Simulation summary

Task: estimate the r²SCAN+rVV10 result for HfI4 adsorbed on amorphous SiO2 with 2.1 OSiMe3 and 2.1 OH per nm² (coverage 0.69 per nm², intact) (remark: distant slab atoms move, so it may depend on the cell's size; one small patch, and a learned potential made the glass; the surface is metastable, as it has a lower form).
Answer: slab deformation energy 0.73 eV, E_def(adsorbate) 1.06 eV, interaction energy (E_int) of the distorted fragments, adsorbate and surface -3.10 eV, non-local van der Waals contribution to the adsorption energy -0.85 eV, ΔZPVE upon adsorption 0.02 eV and highest harmonic ν̃ of the adsorbate 189 cm⁻¹

Task: estimate the r²SCAN+rVV10 result for HCOOH adsorbed on amorphous InGaZnO4 with 6.9 OH per nm² (coverage 0.86 per nm², intact) (remark: one small patch, and a learned potential made the glass; the surface is metastable, as it has a lower form).
Answer: slab deformation energy 0.42 eV, E_def(adsorbate) 0.53 eV, interaction energy (E_int) of the distorted fragments, adsorbate and surface -2.19 eV, non-local van der Waals contribution to the adsorption energy -0.26 eV, ΔZPVE upon adsorption -0.02 eV and highest harmonic ν̃ of the adsorbate 3014 cm⁻¹

Task: estimate the r²SCAN+rVV10 result for SiMe3(OH) adsorbed on bare Si(100), with buckled dimers (p(2×2)) (associative (non-dissociative) adsorption at 0.85 nm⁻²) (remark: at best metastable, as a reacted form is lower in r2SCAN+rVV10).
Answer: slab deformation energy 0.26 eV, E_def(adsorbate) 0.22 eV, interaction energy (E_int) of the distorted fragments, adsorbate and surface -1.85 eV and non-local van der Waals contribution to the adsorption energy -0.31 eV

Task: estimate the r²SCAN+rVV10 result for SiH4(ads) on clean Cu(111) (associative (non-dissociative) adsorption at 1.14 nm⁻²).
Answer: slab deformation energy 0.06 eV, E_def(adsorbate) 1.34 eV, interaction energy (E_int) of the distorted fragments, adsorbate and surface -2.00 eV, non-local van der Waals contribution to the adsorption energy -0.26 eV, ΔZPVE upon adsorption -0.02 eV and highest harmonic ν̃ of the adsorbate 2192 cm⁻¹

Task: estimate the r²SCAN+rVV10 result for Ru(EtCp)2 adsorbed on fluorinated monoclinic ZrO2(-111), with 18.0 F per nm² (coverage 0.75 per nm², intact) (remark: the surface is metastable, as it has a lower form).
Answer: slab deformation energy 0.06 eV, E_def(adsorbate) 0.01 eV, interaction energy (E_int) of the distorted fragments, adsorbate and surface -0.84 eV and non-local van der Waals contribution to the adsorption energy -0.54 eV

Q: What does r²SCAN+rVV10 give for InMe3 adsorbed on TiN(111), with a full layer of NH in the places of the next N (associative (non-dissociative) adsorption at 1.08 nm⁻²) (remark: an idealized termination)?
A: The slab deformation energy is 0.39 eV, the E_def(adsorbate) is 0.31 eV, the interaction energy (E_int) of the distorted fragments, adsorbate and surface is -1.44 eV and the non-local van der Waals contribution to the adsorption energy is -0.46 eV.

Task: estimate the r²SCAN+rVV10 result for Mo(CO)6 on an a-Si3N4 slab with 4.3 NH2 and 4.3 NH per nm² (associative (non-dissociative) adsorption at 0.86 nm⁻²) (remark: one small patch, and a learned potential made the glass; the surface is metastable, as it has a lower form; at best metastable, as a reacted form is lower in r2SCAN+rVV10).
Answer: slab deformation energy 0.02 eV, E_def(adsorbate) 0.02 eV, interaction energy (E_int) of the distorted fragments, adsorbate and surface -0.58 eV and non-local van der Waals contribution to the adsorption energy -0.44 eV

Task: estimate the r²SCAN+rVV10 result for NO adsorbed on bare monoclinic HfO2(-111) (coverage 0.76 per nm², intact).
Answer: slab deformation energy 0.04 eV, E_def(adsorbate) 0.00 eV, interaction energy (E_int) of the distorted fragments, adsorbate and surface -0.62 eV, non-local van der Waals contribution to the adsorption energy -0.14 eV, ΔZPVE upon adsorption 0.04 eV and highest harmonic ν̃ of the adsorbate 1948 cm⁻¹

Task: estimate the r²SCAN+rVV10 result for a single O atom on clean rutile-phase TiO2(110) (adsorbate surface density 0.87 × 10¹⁸ m⁻²).
Answer: slab deformation energy 1.14 eV, interaction energy (E_int) of the distorted fragments, adsorbate and surface -3.13 eV, non-local van der Waals contribution to the adsorption energy -0.14 eV, ΔZPVE upon adsorption 0.09 eV and highest harmonic ν̃ of the adsorbate 936 cm⁻¹

Task: estimate the r²SCAN+rVV10 result for ZrCl4 adsorbed on GaN(0001) with OH on 3/4 of the top Ga atoms and H2O on the remaining 1/4 (associative (non-dissociative) adsorption at 0.95 nm⁻²) (remark: partly dissociated, with a bond stretched by over 18%; the slab has an unscreened polarization field; the surface is metastable, as it has a lower form; at best metastable, as a reacted form is lower in r2SCAN+rVV10).
Answer: slab deformation energy 2.83 eV, E_def(adsorbate) 3.51 eV, interaction energy (E_int) of the distorted fragments, adsorbate and surface -8.27 eV, non-local van der Waals contribution to the adsorption energy -0.56 eV, ΔZPVE upon adsorption 0.03 eV and highest harmonic ν̃ of the adsorbate 375 cm⁻¹

Task: estimate the r²SCAN+rVV10 result for Mo(CO)6 adsorbed on 4H-SiC(0001), with one OH on each top Si atom (coverage 1.02 per nm², intact) (remark: an idealized termination).
Answer: slab deformation energy 0.01 eV, E_def(adsorbate) 0.02 eV, interaction energy (E_int) of the distorted fragments, adsorbate and surface -0.44 eV and non-local van der Waals contribution to the adsorption energy -0.34 eV

Task: estimate the r²SCAN+rVV10 result for SiCl2 on unpassivated C54-TiSi2(001) (associative (non-dissociative) adsorption at 0.64 nm⁻²) (remark: the thin slab distorts; the surface is metastable, as it has a lower form; at best metastable, as a reacted form is lower in r2SCAN+rVV10).
Answer: slab deformation energy 0.44 eV, E_def(adsorbate) 0.14 eV, interaction energy (E_int) of the distorted fragments, adsorbate and surface -3.73 eV, non-local van der Waals contribution to the adsorption energy -0.34 eV, ΔZPVE upon adsorption 0.04 eV and highest harmonic ν̃ of the adsorbate 514 cm⁻¹

Task: estimate the r²SCAN+rVV10 result for NH2 adsorbed on fluorinated rutile SnO2(110), with 4.7 terminal F and 4.7 bridging F per nm² (coverage 0.78 per nm², intact).
Answer: slab deformation energy 0.90 eV, E_def(adsorbate) 0.08 eV, interaction energy (E_int) of the distorted fragments, adsorbate and surface -1.91 eV, non-local van der Waals contribution to the adsorption energy -0.16 eV, ΔZPVE upon adsorption 0.14 eV and highest harmonic ν̃ of the adsorbate 3533 cm⁻¹

Task: estimate the r²SCAN+rVV10 result for HfCl4 on the pristine TiO2-terminated (001) surface of tetragonal SrTiO3 (associative (non-dissociative) adsorption at 0.83 nm⁻²) (remark: the real surface's reconstruction is left out).
Answer: slab deformation energy 3.61 eV, E_def(adsorbate) 6.46 eV, interaction energy (E_int) of the distorted fragments, adsorbate and surface -15.46 eV, non-local van der Waals contribution to the adsorption energy -0.73 eV, ΔZPVE upon adsorption 0.04 eV and highest harmonic ν̃ of the adsorbate 353 cm⁻¹

Q: What does r²SCAN+rVV10 give for (2,4-dimethylpentadienyl)(ethylcyclopentadienyl)ruthenium adsorbed on Co(0001), with a full layer of H in fcc hollows (associative (non-dissociative) adsorption at 1.19 nm⁻²)?
A: The slab deformation energy is 0.01 eV, the E_def(adsorbate) is 0.02 eV, the interaction energy (E_int) of the distorted fragments, adsorbate and surface is -0.86 eV and the non-local van der Waals contribution to the adsorption energy is -0.76 eV.

Q: What does r²SCAN+rVV10 give for MeNCH2 adsorbed on hydroxylated α-Al2O3(0001), with 15.3 bridging OH per nm² (associative (non-dissociative) adsorption at 0.73 nm⁻²)?
A: The slab deformation energy is 0.07 eV, the E_def(adsorbate) is 0.01 eV, the interaction energy (E_int) of the distorted fragments, adsorbate and surface is -0.59 eV and the non-local van der Waals contribution to the adsorption energy is -0.18 eV.

Task: estimate the r²SCAN+rVV10 result for the Cr(CO)6/cubic TaN(100) adsorption system (bare surface, distorted) (associative (non-dissociative) adsorption at 0.65 nm⁻²) (remark: the thin slab distorts; the surface is metastable, as it has a lower form; at best metastable, as a reacted form is lower in r2SCAN+rVV10).
Answer: slab deformation energy 2.99 eV, E_def(adsorbate) 5.31 eV, interaction energy (E_int) of the distorted fragments, adsorbate and surface -11.21 eV and non-local van der Waals contribution to the adsorption energy -0.97 eV

Q: What does r²SCAN+rVV10 give for BCl3 on clean Si0.5Ge0.5(100), p(2×2) reconstruction with asymmetric (buckled) dimers (associative (non-dissociative) adsorption at 0.82 nm⁻²) (remark: one random arrangement of the alloy; at best metastable, as a reacted form is lower in r2SCAN+rVV10)?
A: The slab deformation energy is 0.01 eV, the E_def(adsorbate) is 0.03 eV, the interaction energy (E_int) of the distorted fragments, adsorbate and surface is -0.47 eV, the non-local van der Waals contribution to the adsorption energy is -0.27 eV, the ΔZPVE upon adsorption is 0.00 eV and the highest harmonic ν̃ of the adsorbate is 946 cm⁻¹.

Task: estimate the r²SCAN+rVV10 result for BCl3 on Ru(0001)-(1×1)-H with H in fcc hollow sites (associative (non-dissociative) adsorption at 0.99 nm⁻²).
Answer: slab deformation energy 0.00 eV, E_def(adsorbate) 0.00 eV, interaction energy (E_int) of the distorted fragments, adsorbate and surface -0.41 eV, non-local van der Waals contribution to the adsorption energy -0.32 eV, ΔZPVE upon adsorption 0.01 eV and highest harmonic ν̃ of the adsorbate 941 cm⁻¹

Task: estimate the r²SCAN+rVV10 result for ZnEt2 adsorbed on hydroxylated β-Ga2O3(010), with 5.8 terminal OH and 5.8 bridging OH per nm² (associative (non-dissociative) adsorption at 0.73 nm⁻²).
Answer: slab deformation energy 0.08 eV, E_def(adsorbate) 0.12 eV, interaction energy (E_int) of the distorted fragments, adsorbate and surface -1.21 eV and non-local van der Waals contribution to the adsorption energy -0.47 eV

Q: What does r²SCAN+rVV10 give for SiH2(NHtBu)2 adsorbed on bare InP(110) (associative (non-dissociative) adsorption at 0.68 nm⁻²)?
A: The slab deformation energy is 0.25 eV, the E_def(adsorbate) is 0.36 eV, the interaction energy (E_int) of the distorted fragments, adsorbate and surface is -1.94 eV and the non-local van der Waals contribution to the adsorption energy is -0.61 eV.

Q: What does r²SCAN+rVV10 give for pyridine adsorbed on Ir(111), with a quarter layer of O in fcc hollows (2×2) (coverage 0.98 per nm², intact) (remark: at best metastable, as a reacted form is lower in r2SCAN+rVV10)?
A: The slab deformation energy is 0.21 eV, the E_def(adsorbate) is 0.03 eV, the interaction energy (E_int) of the distorted fragments, adsorbate and surface is -1.96 eV and the non-local van der Waals contribution to the adsorption energy is -0.47 eV.

Task: estimate the r²SCAN+rVV10 result for EtSH adsorbed on bare Ge(100), with buckled dimers (p(2×2)) (coverage 0.78 per nm², intact).
Answer: slab deformation energy 0.10 eV, E_def(adsorbate) 0.01 eV, interaction energy (E_int) of the distorted fragments, adsorbate and surface -1.30 eV and non-local van der Waals contribution to the adsorption energy -0.28 eV

Q: What does r²SCAN+rVV10 give for SiH2I2 adsorbed on single-layer MoS2 without a substrate (associative (non-dissociative) adsorption at 0.72 nm⁻²)?
A: The slab deformation energy is 0.00 eV, the E_def(adsorbate) is 0.00 eV, the interaction energy (E_int) of the distorted fragments, adsorbate and surface is -0.43 eV, the non-local van der Waals contribution to the adsorption energy is -0.33 eV, the ΔZPVE upon adsorption is 0.01 eV and the highest harmonic ν̃ of the adsorbate is 2260 cm⁻¹.